| Compound | Symmetry | Theory | Shear modulus G [GPa] | Young modulus [GPa] | experiment |
|---|---|---|---|---|---|
| NaScTe2 | P-3m1, trigonal | DFT-r2SCAN | 22 | 55 | - |
| MnIrB | Pm | DFT-r2SCAN | 89 | 232 | - |
| TiCoB | Pnma, orthorhombic | DFT-r2SCAN | 137 | 346 | - |
| Mn3Ni24Ge5 | R-3m | DFT-r2SCAN | 96 | 249 | - |
| Cr6GaGe | Pm-3, cubic | DFT-r2SCAN | 97 | 209 | - |
| MnVO4 | Imma, orthorhombic | r2SCAN+U | 72 | 182 | - |
| V4O5 | P4_1, tetragonal | r2SCAN+U | 85 | 218 | - |
| ε-CoSi | - | DFT-PBEsol | 128 | 326 | - |
| HfBeSi | P63/mmc | DFT-r2SCAN | 127 | 298 | - |
| Li2YFe3Te6 | P-31m | DFT-r2SCAN | 24 | 62 | - |
| Co4Ni7PdH | P4/mmm, tetragonal | DFT-r2SCAN | 92 | 242 | - |
| HoPtAu | P-62m | DFT-r2SCAN | 29 | 82 | - |
| Fe3Ni17Ge4 | P-62m | DFT-r2SCAN | 71 | 190 | - |
| Nb2Fe3Al | P6_3/mmc, hexagonal | DFT-r2SCAN | 90 | 228 | - |
| GeO2 | Pnma, orthorhombic | DFT-r2SCAN | 41 | 92 | GeO2 (amorphous): shear modulus = 18 GPa, Young's modulus = 43 GPa |
| NaSbN2 | I-42d, tetragonal | DFT-r2SCAN | 35 | 91 | - |